Simulation summary

[binary-encounter-Bethe (BEB) theory on G0W0 levels//ωB97X-D3(BJ)] gaseous InMe3(CO), name: carbonyltrimethylindium (remark: not checked against measurements): electron energy E_max at peak ionization cross section = 75 eV
[binary-encounter-Bethe (BEB) theory on G0W0 levels//ωB97X-D3(BJ)] gaseous Ge(OEt)2, name: diethoxogermanium (remark: not checked against measurements): electron energy E_max at peak ionization cross section = 76 eV
[binary-encounter-Bethe (BEB) theory on G0W0 levels//ωB97X-D3(BJ)] gaseous AsClBr, name: bromochloroarsenic (remark: not checked against measurements): electron energy E_max at peak ionization cross section = 60 eV
[binary-encounter-Bethe (BEB) theory on G0W0 levels//ωB97X-D3(BJ)] gaseous GeEtCl, name: chloro(ethyl)germanium (remark: not checked against measurements): electron energy E_max at peak ionization cross section = 64 eV
[binary-encounter-Bethe (BEB) theory on G0W0 levels//ωB97X-D3(BJ)] gaseous GeCl2(CO), name: carbonyldichlorogermanium (remark: not checked against measurements): electron energy E_max at peak ionization cross section = 68 eV
[binary-encounter-Bethe (BEB) theory on G0W0 levels//ωB97X-D3(BJ)] gaseous P(NH2)(NHtBu)2, name: aminobis(tert-butylamino)phosphine (remark: not checked against measurements): electron energy E_max at peak ionization cross section = 72 eV
[binary-encounter-Bethe (BEB) theory on G0W0 levels//ωB97X-D3(BJ)] gaseous PbF3, name: lead trifluoride (remark: not checked against measurements; too low, as an outer core shell is left out): electron energy E_max at peak ionization cross section = 100 eV
[binary-encounter-Bethe (BEB) theory on G0W0 levels//ωB97X-D3(BJ)] gaseous SeMe(vinyl), name: methyl(vinyl)selenium (remark: not checked against measurements): electron energy E_max at peak ionization cross section = 66 eV
[binary-encounter-Bethe (BEB) theory on G0W0 levels//ωB97X-D3(BJ)] gaseous PH(CF3), name: hydrido(trifluoromethyl)phosphorus (remark: not checked against measurements): electron energy E_max at peak ionization cross section = 95 eV
[binary-encounter-Bethe (BEB) theory on G0W0 levels//ωB97X-D3(BJ)] gaseous SnCl2(OiPr), name: dichloro(isopropoxo)tin (remark: not checked against measurements): electron energy E_max at peak ionization cross section = 71 eV
[binary-encounter-Bethe (BEB) theory on G0W0 levels//ωB97X-D3(BJ)] gaseous GeH2(NHMe2), name: (dimethylamine)dihydridogermanium (remark: not checked against measurements): electron energy E_max at peak ionization cross section = 63 eV
[binary-encounter-Bethe (BEB) theory on G0W0 levels//ωB97X-D3(BJ)] gaseous GaF3(NHMe2), name: (dimethylamine)trifluorogallium (remark: not checked against measurements): electron energy E_max at peak ionization cross section = 98 eV
[binary-encounter-Bethe (BEB) theory on G0W0 levels//ωB97X-D3(BJ)] gaseous SbMe2, name: dimethylantimony (remark: not checked against measurements): electron energy E_max at peak ionization cross section = 60 eV
[binary-encounter-Bethe (BEB) theory on G0W0 levels//ωB97X-D3(BJ)] gaseous GeBr2I2, name: dibromodiiodogermane (remark: not checked against measurements): electron energy E_max at peak ionization cross section = 56 eV
[binary-encounter-Bethe (BEB) theory on G0W0 levels//ωB97X-D3(BJ)] gaseous SiH3(nBu), name: butylsilane (remark: not checked against measurements): electron energy E_max at peak ionization cross section = 69 eV
[binary-encounter-Bethe (BEB) theory on G0W0 levels//ωB97X-D3(BJ)] gaseous GaH3(NCMe), name: (acetonitrile)trihydridogallium (remark: not checked against measurements): electron energy E_max at peak ionization cross section = 75 eV